Calculated properties

Calculations on the complex formed by a F interstitial and a F interstitial in monoclinic HfO2 (charge -2, atom: Hf with 7 O at 2.05 to 2.30 Å and 1 F at 2.14 Å, 2.1 Å from the defect) with r2SCAN yield a net Bader charge on Hf in the ground state of 2.66 e and a defect-induced change in the Bader charge on hafnium of 0.01 e.